With r²SCAN, we obtain for Cu1 Pd4 Y1 (I4/mmm) a bulk modulus of 146 GPa.
With r²SCAN, we obtain for EuCo5 (P6/mmm) a lead of parallel spins over the best other order of -91 meV per magnetic atom.
With r²SCAN, we obtain for the (010) surface of TiW2Cr2Co5Ge5 (Imm2) an adsorption energy of whole NH3 in r2SCAN of -1.00 eV.
Calculations on MnGe (P213) with r²SCAN yield a formation energy of -0.1 eV/atom.
With the study of adsorption in HSE06 (starting from r2SCAN's structures), we obtain for the (0001) Bi1 O6 Sc1 Y2 surface (R-3) an adsorption energy of H2O by HSE06 of -0.39 eV.
Calculations on Y4As2Se3 (P-3m1) with the study of doping limits (r2SCAN+rVV10, against HSE06's band edges) yield a p-type doping limit above the valence-band top of 1.15 eV and a n-type doping limit below the conduction-band bottom of 0.54 eV.
Calculations on the (001) Ge1 La2 Si1 surface (P2<sub>1</sub>/m) with RPBE (remark: on (001), with the saddle 0.02 eV below the gas) yield a barrier to splitting gaseous N2 in RPBE of 0.00 eV.
Calculations on In1 Te2 Y1 (P6<sub>3</sub>/mmc) with r2SCAN+rVV10 yield a shear modulus of 21 GPa and a Young's modulus of 51 GPa.
Calculations on Ca1 Co4 Cu3 O12 (Im-3) with r²SCAN yield a volume of 9 Å³/atom.
With the study of a defect (r2SCAN+rVV10, against HSE06's band edges), we obtain for an interstitial H atom in Al4 As1 Sb3 (Pmn2<sub>1</sub>) a defect's formation energy in mid-gap, under the growth that favours it of 1.48 eV.
Calculations on B2 FeCo (Pm-3m) with OFR2 yield a formation energy of -0.1 eV/atom.
Calculations on Mg4Ni3Pt9 (Pm-3m) with BEEF-vdW (remark: the magnetic order is undecided) yield a largest atomic moment of 0.69 μB, a magnetisation of 0.15 T and a size of the spin polarisation at Fermi level of 31 %.
Experimentally, PbO (Pbcm) has a band gap of 2.7 eV (orthorhombic, indirect). Calculations on massicot (PbO) with G0W0 with spin-orbit coupling yield a theoretical band gap of 3.1 eV.
With r²SCAN, we obtain for Ga3 Ir2 Mn1 Rh2 (F-43m) a volume of 14 Å³/atom.
With r²SCAN, we obtain for chalcopyrite LiGaTe<sub>2</sub> a bulk modulus of 30 GPa.
Calculations on Ru2 Sn2 Zr3 (I4/mmm) (non-spin-polarized) with r²SCAN yield a formation energy of -0.4 eV/atom.
Calculations on an interstitial Ag atom in S3 Se1 Sn2 (R-3m) with r2SCAN+rVV10 (remark: may include the filling of a band) yield a binding energy of one added Ag atom of -0.12 eV.
With r2SCAN+U, we obtain for As2 Fe1 Na1 O7 (P2<sub>1</sub>/c) a magnetic moment of 0.0 μB/atom.
Calculations on La1 Nb1 O6 Ti1 (Pna2<sub>1</sub>) with r2SCANh yield a theoretical least direct gap of 4.24 eV, a theoretical band gap with spin-orbit coupling of 4.23 eV, a density of 5.54 g/cm³ and an energy above competing phases of -2 meV/atom.
With HSE06, we obtain for Gd1 O2 (C2/m) a theoretical least direct gap of 5.78 eV.
With r²SCAN, we obtain for Ca1 Mg2 N2 (P-3m1) a shear modulus of 82 GPa and a Young's modulus of 198 GPa.
With r2SCAN+rVV10, we obtain for luzonite Ga<sub>3</sub>AlAs<sub>4</sub> (P-43m) a density of 4.93 g/cm³, an energy above competing phases of 3 meV/atom and a cohesive energy of 3.61 eV/atom.
With r²SCAN, we obtain for Au1 Cd1 Pd2 (P4/mmm) a bulk modulus of 147 GPa.
Calculations on antifluorite Li<sub>2</sub>S with TDDFT on the F centre (PBE0, in an embedded cluster) yield a mean energy of the F centre's absorption band by TDDFT of 2.96 eV, a photon energy of the lowest part of the F centre's band by TDDFT of 2.96 eV and a splitting of the F centre's band by TDDFT of 0.00 eV.